## a 6-atom Co cluster on α-cristobalite SiO2(101) with 4.9 NH2 per nm², lowest form found, unreacted with the surface
rev-vdW-DF2 results
remark: the same calculation in r2SCAN+rVV10 missed its lab check; may include a change of the surface itself; rests on an intact structure that is metastable against reacting with the surface; a cluster changed between flat and heaped in this method; the surface is metastable, as it has a lower form; the flat form isn't level
energy required to break up into separate 4- and 2-atom clusters on the surface: 3.33 eV